Compound, Space group, System, lab value, Theory, Remark, Largest local magnetic moment (spin contribution) [μB]
Mn2ZrTiO6, R3, -, -, GGA-PBE, not the ground state, 4.423
rutile manganese(II) fluoride, P4_2/mnm, +2.4% (001) biaxial strain, "unstrained MnF2 (rutile, P42/mnm): ordered moment = 5 μB (for Mn)", PBE+U, not the ground state, 4.511